DFT results

Q: What does PBE give for Ag₁₁CuSn₄ (Pmm2, No. 25) ((001) biaxial strain, ε = +2.4%)?
A: The longest distance from Sn to its first shell of neighbours is 3.104 Å and the strain normal to the (001) plane is -2.677 %.

Task: estimate the PBE result for SrSnS₃ (Amm2, No. 38) (pressurized to 3 GPa).
Answer: longest distance from Sn to its first shell of neighbours 2.613 Å and change in volume -5.097 %

Task: estimate the PBEsol result for AuCu3Sn4 (C2/m) (-1.5% biaxial strain in the (001) plane).
Answer: longest distance from Sn to its first shell of neighbours 2.806 Å

Q: What does PBEsol give for PtSn₄ (Ccce, No. 68) ((001) biaxial strain, ε = +1%)?
A: The longest distance from Sn to its first shell of neighbours is 3.048 Å and the strain normal to the (001) plane is -0.758 %.

Q: What does r2SCAN give for SnSi₁₁ (C222, No. 21) ((001) biaxial strain, ε = +0.8%)?
A: The longest distance from Sn to its first shell of neighbours is 2.824 Å and the strain normal to the (001) plane is -0.563 %.

Q: What does PBE give for SnGe₂O₆ (C222, No. 21) (pressurized to 5 GPa)?
A: The longest distance from Sn to its first shell of neighbours is 1.934 Å and the change in volume is -7.245 %.

Task: estimate the PBE result for Sn₂Ge₂STe₃ (Cm, No. 8) ((010) biaxial strain, ε = -2%).
Answer: longest distance from Sn to its first shell of neighbours 3.305 Å and strain normal to the (010) plane 1.027 %

Task: estimate the PBE result for AuCuPb₄Sn₄ (C2, No. 5) ((001) biaxial strain, ε = -1%).
Answer: longest distance from Sn to its first shell of neighbours 3.472 Å and strain normal to the (001) plane 0.951 %

Task: estimate the PBE+D3(BJ) result for SnMoTe4 (P21/m) (at 1 GPa).
Answer: longest distance from Sn to its first shell of neighbours 2.984 Å and change in volume -2.137 %

Task: estimate the PBE result for Ag₃Cu₃Sn₂ (Amm2, No. 38) (uniaxial strain ∥ [010]: +0.5%).
Answer: longest distance from Sn to its first shell of neighbours 3.294 Å and mean transverse strain -0.176 %

Q: What does PBE+D3(BJ) give for SnHgSe₂ (Cm, No. 8) ((001) biaxial strain, ε = +0.5%)?
A: The longest distance from Sn to its first shell of neighbours is 2.747 Å and the strain normal to the (001) plane is -1.178 %.

Q: What does r2SCAN+D3(BJ) give for Sn₂ZnO₃ (Cmm2, No. 35) (pressurized to 6 GPa)?
A: The longest distance from Sn to its first shell of neighbours is 2.180 Å and the change in volume is -12.87 %.

Q: What does PBEsol give for SnGeO4 (Cmmm) (+2% biaxial strain in the (001) plane)?
A: The longest distance from Sn to its first shell of neighbours is 2.129 Å and the strain normal to the (001) plane is -1.284 %.

Task: estimate the PBE result for AuCu2Sn (Amm2) (+0.5% biaxial strain in the (001) plane).
Answer: longest distance from Sn to its first shell of neighbours 3.117 Å and strain normal to the (001) plane -0.891 %

Task: estimate the PBE result for MnFe₅Sn₂Ge₂ (Cm, No. 8) (uniaxial strain ∥ [100]: +1%).
Answer: longest distance from Sn to its first shell of neighbours 3.007 Å and mean transverse strain -0.278 %

Q: What does PBEsol give for SnSi3O8 (P2/m) (-0.75% uniaxial strain along [001])?
A: The longest distance from Sn to its first shell of neighbours is 2.072 Å and the mean transverse strain is 0.254 %.

Task: estimate the PBE+D3(BJ) result for WRe₂SnTe₈ (Pm, No. 6) (pressurized to 4 GPa).
Answer: longest distance from Sn to its first shell of neighbours 3.349 Å and change in volume -7.496 %

Task: estimate the PBE result for SnWO₅ (Pmn2₁, No. 31) (uniaxial strain ∥ [100]: +3%).
Answer: longest distance from Sn to its first shell of neighbours 2.132 Å and mean transverse strain -0.962 %

Q: What does LDA give for SnGeSiN₄ (P2₁/m, No. 11) ((001) biaxial strain, ε = -1%)?
A: The longest distance from Sn to its first shell of neighbours is 2.029 Å and the strain normal to the (001) plane is 0.882 %.

Q: What does PBEsol give for Ge₂SnSiO₈ (P1, No. 1)?
A: The longest distance from Sn to its first shell of neighbours is 1.945 Å.

Task: estimate the PBEsol result for Si₅Ge₂Sn₃ (Cm, No. 8) ((001) biaxial strain, ε = +2%).
Answer: longest distance from Sn to its first shell of neighbours 2.819 Å and strain normal to the (001) plane -1.569 %

Q: What does PBEsol give for Mn₅FeSn₂ (Amm2, No. 38) (uniaxial strain ∥ [010]: -2%)?
A: The longest distance from Sn to its first shell of neighbours is 2.710 Å and the mean transverse strain is 0.573 %.

Q: What does PBEsol give for CuInSn2O6 (Pmm2) (+1.2% uniaxial strain along [001])?
A: The longest distance from Sn to its first shell of neighbours is 2.104 Å and the mean transverse strain is -0.184 %.

Task: estimate the PBE+D3(BJ) result for SnSTe (P2₁/m, No. 11) ((010) biaxial strain, ε = +2%).
Answer: longest distance from Sn to its first shell of neighbours 2.982 Å and strain normal to the (010) plane -1.458 %